Simulation summary

We ran r²SCAN on HSE06 geometries on a Zn–vacancy defect pair (Zn_Ga–V_As) in GaAs (charge +1, spin 1/2, about Cs symmetry, nucleus: As with 4 Ga at 2.45 to 2.47 Å, 2.46 Å from the atom with the most spin, mean of 2 alike) (remark: this charge is never the stable one; the isotropic part lacks core polarization; in a test radical the isotropic part was over 25% off the all-electron value) and found that its ⁷⁵As isotropic hfcc is 34.9 MHz and its ⁷⁵As anisotropic HFCC (A∥ − A_iso)/2 is 13.0 MHz.